First-principles data

According to optB86b-vdW, Pd2In3 (space group P-3m1) (-2.4% biaxial strain in the (0001) plane, other dimensions held) has a mean density of states in a window of roughly ±0.2 eV centred on E_F of 0.283 states/eV per atom.
At the rev-vdW-DF2 level, Sc2RuCd2 (space group I4/mmm) shows a mean density of states in a window of roughly ±0.2 eV centred on E_F of 0.448 states/eV per atom.
According to LAK, SrYRu2Ge2 (space group P4mm) has a mean density of states in a window of roughly ±0.2 eV centred on E_F of 0.625 states/eV per atom.
At the r²SCAN-L level, tetragonal Hf₃Se₂ (space group I4/mmm) shows a mean density of states in a window of roughly ±0.2 eV centred on E_F of 0.307 states/eV per atom.